When an O atom (bonded to 2 In and 1 Ga at 1.83 to 2.14 Å) in amorphous indium gallium zinc oxide with an atomic ratio of In:Ga:Zn = 4:2:3 (defect-free, quenched sample 2) is calculated with LAK on r2SCAN geometries (remark: such values missed their lab check; a learned potential made the glass), the ¹⁷O NMR quadrupolar coupling parameter C_Q is 5.85 MHz.

When reacted AlMe2Cl (split into CH3AlCl (on Mo and O) and CH3 (on Mo)) on half-monolayer (2×1) phase of O in triply coordinated sites on Mo(110) (coverage 0.89 per nm²) is calculated with r2SCAN on r2SCAN+rVV10 geometries (remark: other products may be lower), the work function after adsorption is 4.55 eV.

We ran PBE0-D3(BJ)//ωB97X-D3(BJ) on gaseous c-Si6H12 (name: cyclohexasilane) and found that its VIE is 9.26 eV and its adiabatic ionisation potential (AIP) is 8.62 eV.

We ran r2SCAN on the F-B pair (F_N–B_Ga) in wurtzite gallium mononitride (space group P63mc) (charge 0, C3v symmetry, local vibrational mode: the 4th highest of 5, 2-fold degenerate, in a phonon gap) and found that its KE(N)/KE(mode) for N at 1.61 Å from defect B (higher ratio of 2 such atoms) is 0.21, its KE(N)/KE(mode) for N at 1.61 Å from defect B (lower ratio of 2 such atoms) is 0.21, its normalized kinetic energy distribution (KED) weight in the mode for a neighboring N atom 1.62 Å away from the defect's B is 0.20, its fractional contribution of the defect's boron atom to the kinetic energy of the mode is 0.18 and its fractional contribution of the defect's fluorine atom to the kinetic energy of the mode is 0.03.

When a self-supporting (112)-cut sheet of tetragonal anatase (I41/amd) TiO2 made up of 6 layers of cations (with 1 × (O replaced by NH) on each face per 29 Å² cell) is calculated with one-shot HSE06 on r2SCAN+rVV10 orbitals and geometries (remark: not checked against measurements; sensitive to the arrangement of H; the k-mesh can miss a band edge), the average ionization potential of the two surfaces is 7.12 eV.

When the reaction Si(CH3)3(N(C(CH3)(NCH3))(CH3))* → Me-amd* + Si(CH3)3* on Ir(111) (Me-amd: N,N'-dimethylacetamidinate) is calculated with harmonic transition-state theory on RPBE//rev-vdW-DF2, the log10 of the reverse reaction rate per site in s⁻¹ at unit coverages and 300 °C is -9.7 and the log10 of the reactive sticking coefficient at 300 °C is -22.1.

When a short-circuited TaN(111)/ZnO(0001)/TaN(111) capacitor with a wurtzite film and Ta-terminated electrodes (8 cation planes thick, rock-salt TaN strained to fit the film, single domain) is calculated with PBEsol on r2SCAN+rVV10 geometries (remark: not checked against measurements; an interface reacted; sensitive to the k-mesh; carriers spilled into the film in r2SCAN+rVV10, so barriers and fields reflect a pinned band edge, not the interface), the electric field across the film thickness (negative when opposing the polarisation) is -0.1 MV/cm.

We ran LAK on r2SCAN geometries on a Zn atom (bonded to 5 O at 1.99 to 2.17 Å) in amorphous Ga-Zn oxide (Ga:Zn = 2:1) (defect-free, quenched sample 2) (remark: such values missed their lab check; a learned potential made the glass; the sign means little, as η is near 1) and found that its ⁶⁷Zn quadrupole coupling C_Q (eQV_zz/h) is -15.8 MHz.

We ran ωB97M-V//ωB97X-D3(BJ) on gaseous C2F5CH2OH (name: 2,2,3,3,3-pentafluoro-1-propanol) and found that its energy of the relaxed cation relative to the cation at the neutral geometry is -0.67 eV.

We ran PBEsol ΔSCF on HSE06 geometries on an Al atom (bonded to 4 O at 1.75 to 1.83 Å; 1.5 Å into the amorphous Al2O3 from the interface) in a stack of bilayer of a-Al2O3 on top of a-InGaZn4O7 (remark: atoms' shifts narrowly missed their lab check; one small model of the interface; the frozen core made Al's shifts 12% off in test molecules) and found that its ΔBE(Al 2p) vs. the amorphous Al2O3 interior mean is 0.15 eV, its ΔEB(Al 2p, initial state) relative to the amorphous Al2O3 interior mean is 0.30 eV and its final-state part of the Al 2p CLS (vs. a-Al2O3 interior mean) is -0.15 eV.

We ran scalar-relativistic PBE0 on an isolated neutral Li–Al atom pair (lowest electronic state found, head-on collision, by centre-of-mass energy) (remark: not checked against measurements) and found that its closest-approach distance at 1 eV is 1.789 Å, its closest-approach distance at 3 eV is 1.524 Å, its closest-approach distance at 10 eV is 1.143 Å, its closest-approach distance at 30 eV is 0.832 Å, its closest-approach distance at 100 eV is 0.576 Å and its closest-approach distance at 300 eV is 0.3738 Å.

When Fe on Al's site in alpha-Al2O3 (space group R-3c) (net spin 4 μB at charge +1 and 5 μB at charge 0, in a metastable form at charge +1) is calculated with DD-r2SCAN (remark: such values missed their lab check), the vertical emission energy for radiative capture of an electron by the defect in charge state +1 is 7.43 eV, the vertical optical transition energy for electron ionization at q = 0 is 9.84 eV, the vertical emission energy for recombination of a valence band hole with the defect in charge state 0 is 0.31 eV and the vertical photoionisation energy for hole release from charge state +1 is 2.72 eV.

We ran r2SCAN+rVV10//rev-vdW-DF2 on ring-C5 adsorbed on Rh(111) (ring-C5: a ring of bare carbon atoms) (remark: the same calculation in rev-vdW-DF2 missed its lab check; the slab's lower magnetic state isn't used) and found that its reaction energy of formation from gaseous CH4 and gaseous H2 is 10.87 eV.

When gaseous Mo(cod)(CO)3 (name: tricarbonyl(1,5-cyclooctadiene)molybdenum) is calculated with ωB97M-V//ωB97X-D3(BJ), the weight of C-centered 2p orbitals in the relaxed anion's excess-electron orbital is 50 %, the weight of Mo-centered 4d orbitals in the relaxed anion's excess-electron orbital is 24 %, the weight of O-centered 2p orbitals in the relaxed anion's excess-electron orbital is 11 %, the excess-electron MO fraction outside the free atoms' occupied AO shells (optimized anion) is 5 % and the r_rms of the extra electron's orbital in the relaxed anion is 2.2 Å.

We ran HSE06 on F on Te's site in trigonal Te (space group P3121) (with the pure elements as reservoirs) (remark: an unsure finite-size correction; not checked against measurements) and found that its midgap formation energy is -1.61 eV, its defect charge state q (EF at midgap) is -1 e, its formation energy (charge +1, Fermi level at VBM) is -1.72 eV, its formation energy (charge 0, Fermi level at VBM) is -1.50 eV and its formation energy (charge -1, Fermi level at VBM) is -1.25 eV.

We ran PBEsol on polar Pca2₁ ZrO2 containing Sr on 3.12% of cation sites together with compensating O-site vacancies on 1.56% of O sites ((111) film at +3% biaxial strain, one quasi-random Zr31SrO63 cell, lowest unconstrained path found for polarization reversal in 32 formula units) (remark: not checked against measurements) and found that its switching barrier Eb is 10.5 meV per formula unit.

When the F-Al pair (F_O–Al_Hf) in m-hafnium dioxide (in its lowest form at each charge) is calculated with HSE06 (remark: not checked against measurements), the formation energy relative to the unstrained crystal at -1.5% hydrostatic volume strain, defect charge 0 is -58 meV, the formation energy relative to the unstrained crystal at +1.5% hydrostatic volume strain, defect charge 0 is 52 meV, the formation energy at -2% (001) biaxial strain relative to the unstrained crystal, q = 0 is -333 meV, the formation energy at +2% (001) biaxial strain relative to the unstrained crystal, q = 0 is 178 meV, the change in defect formation energy at -1% strain under uniaxial stress along [100], charge state 0 is -18 meV and the change in defect formation energy at +1% strain under uniaxial stress along [100], charge state 0 is 19 meV.

We ran r2SCAN on CuBi (space group Pmma) (r2SCAN structure, axes b < a < c) (remark: without dispersion, so weakly bound layers or chains may lie too far apart) and found that its G/A (ballistic) across (111) is 0.433 ×10¹⁵ S/m².

When CaNi2P2 (space group I4/mmm) is calculated with RPBE (remark: not checked against measurements), the electron-phonon interaction constant lambda is 0.266, the transport electron-phonon coupling constant λtr along a is 0.326, the λtr,c is 0.238 and the ω_log is 20.8 meV.

We ran harmonic transition-state theory on optB88-vdW//rev-vdW-DF2 on the reaction NiI2* → NiI* + I* on Si-terminated NiSi2(111) (remark: the same calculation in rev-vdW-DF2 missed its lab check on barriers) and found that its log10(kf/s⁻¹) at 200 °C is 10.1, its log10(kf/s⁻¹) at 300 °C is 10.5, its log10(kf/s⁻¹) at 400 °C is 10.8 and its log10 of the reverse reaction rate per site in s⁻¹ at unit coverages and 300 °C is 7.6.

We ran r2SCAN+rVV10 on the reaction BCl* → B* + Cl* (decomposition of an adsorbed fragment; the group's Cl moves to a surface Ge atom that is three or more bonds from its site) bridging neighbouring atoms of two dimers in one row (Ge and Ge) on otherwise unpassivated Si(001)-(2×1) with Ge in the topmost layer (2.36 nm² cell) (remark: not checked against measurements; the surface rearranged as it relaxed) and found that its reaction energy is 0.91 eV and its E_rxn to the product, at the best site located is 0.66 eV.

When CH3I on the Ru/Si-terminated CsCl-type RuSi(110) surface is calculated with r2SCAN+rVV10//rev-vdW-DF2 (remark: the same calculation in rev-vdW-DF2 missed its lab check on binding energies), the harmonic free energy of adsorption at 10 Pa and 200 °C is 0.19 eV, the harmonic free energy of adsorption at 10 Pa and 300 °C is 0.42 eV and the harmonic free energy of adsorption at 10 Pa and 400 °C is 0.64 eV.

We ran LDA on polar orthorhombic (Pca21) ZrO2 with Ge on 3.12% of the cation sites (stress-free, one quasi-random Zr31GeO64 cell, single domain, axis 1 the long one and 3 along the polarization as counted from fluorite) (remark: not checked against measurements) and found that its piezoelectric modulus d33 is -3.3 pm/V, its piezoelectric modulus d31 is -1.5 pm/V, its piezoelectric modulus d32 is -3.0 pm/V, its piezoelectric modulus d15 is -2.5 pm/V, its piezoelectric modulus d24 is 10.4 pm/V and its effective piezoelectric coefficient d33,f of a clamped film along c is -4.87 pm/V.

We ran HISS on interstitial H near the interface of amorphous Hf0.5Zr0.5O2 on amorphous SiO2 (0.1 Å into the amorphous Hf0.5Zr0.5O2 from interface 1, bonded to 1 O at charge +1, bonded to 1 Hf at charge -1) (remark: one site in one model; a metastable level in HSE06; its depth differs with its charge; the same calculation in HSE06 missed its lab check) and found that its trap energy ET − EV for the +1/0 transition, with respect to the a-Hf0.5Zr0.5O2 valence band is 6.04 eV.

When a surface Ru atom (bonded to 9 Ru, and to O of the adsorbate; level with the adsorbate-free surface's top heavy atom) beside reacted MeCHO (split into C2H3O (on Ru) and H (on Ru)) on bare Ru(0001) (coverage 0.99 per nm²) is calculated with r2SCAN ΔSCF on r2SCAN+rVV10 geometries (remark: other products may be lower), the binding energy of the Ru 3d5/2 photoemission line (zero at the Fermi level, calibrated using one measured line) is 279.84 eV, the Ru 3d5/2 relative binding energy (substrate line set to zero) is -0.15 eV, the ΔBE_initial(Ru 3d5/2) vs. substrate peak is -0.10 eV and the final-state term of ΔEB(Ru 3d5/2) relative to the substrate peak is -0.05 eV.

When cleavage of chlorine from surface-bound SiClOCH3, with SiOCH3 and Cl both staying adsorbed, on TaSi2(10-12) terminated by silicon is calculated with RPBE//rev-vdW-DF2 (remark: not checked against measurements), the energy change of the surface reaction, each species adsorbed on its own is -0.51 eV.

When InMe3 adsorbed on bare β-Mo2N(001) (coverage 0.69 per nm², intact) is calculated with r2SCAN+rVV10 (remark: this method missed its lab check; the surface is metastable, as it has a lower form; at best metastable, as a reacted form is lower in r2SCAN+rVV10), the ΔE_ads (negative means binding) is -2.51 eV.

We ran HSE06 on P on O's site in alpha-quartz SiO2 (space group P3221) (net spin 2 μB at charge +1 and 1 μB at charge 0) (remark: the spin is unsure) and found that its E(+1/0) - E_VBM is 2.25 eV and its E_CBM - E(+1/0) is 5.58 eV.

We ran rev-vdW-DF2 on r2SCAN+rVV10 geometries on single Ti atom on a pristine 2D GaS sheet, one monolayer thick and freestanding (remark: the same calculation in r2SCAN+rVV10 missed its lab check; a lower state that displaces an atom of the sheet isn't counted) and found that its binding energy at the most stable site, relative to the free atom (positive = bound) is 2.54 eV.

We ran HSE06 on r2SCAN geometries on a Ga atom (neighbours O at 1.78, 1.86 and 1.90 Å; H at 1.60 Å; nearest metal Zn at 3.02 Å; 1.6 Å from the defect) at an O vacancy holding one H (charge +1; as H on metal; the missing O was bonded to 2 In and 2 Ga; nearest metals Ga at 1.9 Å, In at 2.2 Å, Ga at 2.6 Å, In at 2.8 Å and In at 3.5 Å) in InGaZnO4 quenched into the amorphous state at 270 K ps⁻¹ (remark: such values missed their lab check; a learned potential made the glass) and found that its C_Q(⁷¹Ga) is -26.5 MHz and its EFG tensor asymmetry is 0.53.

We ran LDA on anatase TiO2 with 1 Al for Ti and 1 interstitial Li in 8 formula units (lowest arrangement found, stress-free, space group P222, the ideal anatase cell's axes a ≤ b) (remark: the same calculation in PBEsol on the r2SCAN+rVV10 structure missed its lab check) and found that its aa component of the electronic dielectric tensor is 6.35, its ε∞ (E ∥ b) is 6.35 and its optical permittivity ε∞ along c is 5.80.

When hcp ruthenium (10-10) surface beneath a thin melt-quenched layer of SiC (layer of 43 atoms per nm², mean of 2 samples, cut with its top layer 0.78 Å above the next, 92 Å² surface cell) is calculated with r2SCAN (remark: not checked against measurements; a learned potential made the layer), the k∥-conserving fraction of electron reflection is 0.48 and the fraction of electron reflection that is interband is 0.54.